Computed values

According to DFT-r2SCAN, Ag2Ru4MoW [Amm2] has a heat of formation of 0.4 eV/atom.
At the DFT-PBEsol level, CaPd7 [Fm-3m] shows a calculated bandgap of 0.0 eV.
At the DFT-HSE06 level, SnHgLi2SeTe3 [Cm] (ε_[010] = +1.6%, uniaxial) shows a lowest q = 0 optical phonon frequency ν_opt (minus sign if imaginary) of 35.23 1/cm.
According to DFT-PBEsol, HgNa2Cl4 [Cmmm] (remark: without LO-TO splitting) has a highest-frequency Γ mode without LO–TO splitting of 206 1/cm.
At the SCAN level, Ir4In4AlB [C2/m] shows a DOS near E_F (about ±0.4 eV) of 0.326 states/eV per atom.
According to DFT-PBEsol, Ca5Sr3N4F4 [Cm] has a cell volume per atom of 17 A^3/atom.
According to r²SCAN+rVV10, Mo3Se4Te2 [P-3m1] has a DOS near E_F (about ±0.2 eV) of 0.313 states/eV per atom.
At the DFT-HSE06 level, IrRuO4 [Cmmm] shows a cell volume per atom of 10 A^3/atom.